Q: What does PBEsol give for PtGeS [Pca21]?
A: The theoretical minimum vertical band gap is 1.376 eV.

Task: estimate the LDA result for CaPd2AgZn2 [P-3m1].
Answer: formation energy -0.48 eV/atom

Q: What does HSE06 give for Al7P3As4 [R3m] (lattice fixed to that of Ga7P3As4)?
A: The theoretical energy band gap is 1.92 eV.

Q: What does r2SCAN give for NbNiCuAl [F-43m]?
A: The formation energy is -0.30 eV/atom.

Q: What does PBEsol give for SrMg7O8 [P3m1]?
A: The elastic stiffness constant C33 is 130.3 GPa, the elastic stiffness constant C44 is 46.65 GPa, the VRH Poisson's ratio is 0.343, the polycrystalline longitudinal elastic wave velocity vl is 7.095 km/s, the polycrystalline shear wave velocity is 3.465 km/s and the elastic Debye temperature θD is 494.3 K.

Q: What does WC give for AgBiF4 [I41/amd] (remark: doubtful)?
A: The reciprocal of the direction-averaged inverse hole effective mass is 6.464 m_e.

Task: estimate the r2SCAN+D3(BJ) result for BeGaAlSe4 [I-4] (biaxial ε∥ = -1.6%, (001) plane).
Answer: average volume per atom 21.7 Å³ per atom

Q: What does PET-OMAD-S (machine-learned potential) give for NbTi2Mo3 [Amm2]?
A: The G_VRH is 34.44 GPa, the E_Hill is 96.80 GPa, the VRH Poisson's ratio is 0.405, the polycrystalline longitudinal elastic wave velocity vl is 5.076 km/s, the polycrystalline shear wave velocity is 2.024 km/s and the elastic Debye temperature θD is 272.7 K.

Q: What does HSE06 give for MgInBr2Cl [P4/mmm] (+3% [110] uniaxial strain)?
A: The lowest zone-center optical phonon frequency (negative if imaginary) is -30.88 cm^-1.

Task: estimate the r2SCAN result for Cu3In2ScO6 [C2/m].
Answer: ρ_calc 5.798 g cm⁻³, average nearest-neighbor distance 1.910 Å, unit-cell edge length a 5.684 Å, lattice constant b 9.847 Å, c-axis lattice parameter 6.047 Å and conventional unit-cell parameter β 108.2 deg

Q: What does r2SCAN give for MgY4Zn2Al [R-3m]?
A: The theoretical energy band gap is 0.00 eV.

Task: estimate the SevenNet-0+D3(BJ) (machine-learned potential) result for Zn2PN3 [Cmc21] (biaxial ε∥ = -2%, (010) plane).
Answer: average volume per atom 10.3 Å³ per atom

Task: estimate the rVV10 result for TaMoS3Te [P3m1] (biaxial ε∥ = +1%, (0001) plane).
Answer: lowest zone-center optical phonon frequency (negative if imaginary) 22.39 cm^-1

Task: estimate the PBEsol+DMFT result for Hf4Ni4AlGaSb2 [I-4].
Answer: highest long-lived on-site d-electron moment in the paramagnetic (PM) phase 0.000 μB and maximum short-time (τ = 0) d-shell moment 1.008 μB

Task: estimate the r2SCAN result for SrAuSi2P3 [P21/m].
Answer: reciprocal of the direction-averaged inverse hole effective mass 0.386 m_e and highest zone-center phonon frequency of the computed cell 511.8 cm^-1

Q: What does HSE03 give for NiAs-type SnCu?
A: The theoretical energy band gap is 0.00 eV.

Task: estimate the PET-OMAD-S+D3(BJ) (machine-learned potential) result for NaBaAlH6 [F-43m].
Answer: formation energy -0.38 eV/atom

Q: What does LDA (VWN) give for Ta2W2Al [I4/mmm]?
A: The D(E) averaged from about 0.2 eV below to about 0.2 eV above EF is 0.784 states/eV per atom.

Q: What does rSCAN give for PdNiTe4 [P2/m] ([001], [010] shear strain component = +6.75%)?
A: The D(E) averaged from about 0.2 eV below to about 0.2 eV above EF is 0.464 states/eV per atom.

Q: What does HISS give for dititanium carbide [Cmcm]?
A: The D(E) averaged from about 0.2 eV below to about 0.2 eV above EF is 0.295 states/eV per atom.

Task: estimate the HSE06 result for KNaMg2Ge4O10F2 [C2/m] (lattice fixed to that of KNaMg2Si4O10F2).
Answer: theoretical minimum vertical band gap 5.709 eV

Q: What does PET-OMAD-S (machine-learned potential) give for Zr5Si [Cmmm]?
A: The average volume per atom is 20.2 Å³ per atom.

Q: What does mBJ give for MgCd2Zn5Se8 [P3m1]?
A: The reciprocal of the direction-averaged inverse hole effective mass is 0.687 m_e.

Q: What does PBEsol give for NaRa2O6Br [Fm-3m] (biaxial ε∥ = -1.5%, (001) plane)?
A: The lowest zone-center optical phonon frequency (negative if imaginary) is 90.78 cm^-1.